First-principles data

AlPOTeSe2 [No. 1]
functional: DFT (LDA)
remark: doubtful
m_e*: 0.84 m_e

RbRhTe2 [No. 164]
functional: LAK
m_e*: 0.30 m_e

Cs2CuAuO4 [No. 38]
functional: PBEsol+U
remark: doubtful
m_e*: 1.96 m_e

HfZr2S3Se3 [P3m1]
functional: rVV10
m_e*: 0.62 m_e

AgAlGeSe3S [No. 1]
functional: DFT (PBEsol)
m_e*: 0.19 m_e

Au3TaSeTe3 [No. 160]
functional: r²SCAN+D3(BJ)
m_e*: 0.54 m_e

ordered GaSe0.25S0.75 [No. 8]
functional: SCAN+rVV10
m_e*: 0.20 m_e

Ba4PI5 [No. 12]
functional: EV93
remark: doubtful
m_e*: 0.62 m_e

Sr2AgO2Cl [No. 166]
functional: WC
m_e*: 0.61 m_e

LaGd2Al3Te6 [No. 1]
functional: DFT (r2SCAN)
remark: doubtful: the gap is so narrow that the bands may be inverted
m_e*: 0.07 m_e

BaHfIrAl [No. 216]
functional: DFT (r2SCAN)
remark: doubtful: the gap is so narrow that the bands may be inverted
m_e*: 0.22 m_e

BaSr3Sn2Te6 [No. 8]
functional: DFT (PBEsol)
m_e*: 0.22 m_e

ordered Zn0.5Hg0.5S [No. 31]
functional: PBEsol+D3(BJ)
m_e*: 0.16 m_e

CsTlK2I4 [No. 10]
functional: r²SCAN+rVV10
m_e*: 0.56 m_e

ordered Cd0.8Mg0.2Te [No. 119]
functional: DFT (r2SCAN)
m_e*: 0.12 m_e

Cu2InAlTe2Se2 [No. 1]
functional: DFT (r2SCAN)
m_e*: 0.10 m_e

Al3P2As [No. 119]
functional: WC
remark: doubtful
m_e*: 0.32 m_e

ordered Sc0.5In0.5N [No. 160]
functional: DFT (LDA)
m_e*: 0.22 m_e

IBrCl2 [No. 2]
functional: rVV10
m_e*: 0.48 m_e

LaInOTe2 [No. 39]
functional: hybrid DFT (HSE06)
m_e*: 1.53 m_e

CaGa2Sb2O7 [No. 155]
functional: OFR2
m_e*: 0.92 m_e

Cd2HgMg2S5 [No. 160]
functional: DFT (PBEsol)
m_e*: 0.14 m_e

CsLiCd3O4 [No. 8]
functional: TASK
m_e*: 0.32 m_e

ordered AlAs0.5Sb0.5 [No. 156]
functional: AM05
m_e*: 0.10 m_e